rhombohedral AlLaO3 [R-3c], diffusion of interstitial beryllium, path: the lowest for long-range travel, charge +2 / HSE06 (remark: rough, as the host's stress is far from linear; a rival form or path lies close; not checked against measurements) / lowest principal value of the elastic dipole difference, saddle point minus orientation-averaged ground state (positive = expansive): -13.6 eV / second-largest eigenvalue of the migration dipole tensor P_sad − ⟨Pgs⟩, ground state averaged over its orientations, positive sign for dilation: -0.5 eV / largest principal value of the saddle-point elastic dipole tensor relative to the orientationally averaged ground-state dipole tensor (positive for lattice expansion): 20.6 eV
theta-Al2O3, diffusion of interstitial chlorine, path: the lowest for long-range travel along one line, charge +1 / HSE06 (remark: a rival form or path lies close; not checked against measurements) / lowest principal value of the elastic dipole difference, saddle point minus orientation-averaged ground state (positive = expansive): -10.7 eV / second-largest eigenvalue of the migration dipole tensor P_sad − ⟨Pgs⟩, ground state averaged over its orientations, positive sign for dilation: -2.8 eV / largest principal value of the saddle-point elastic dipole tensor relative to the orientationally averaged ground-state dipole tensor (positive for lattice expansion): 5.6 eV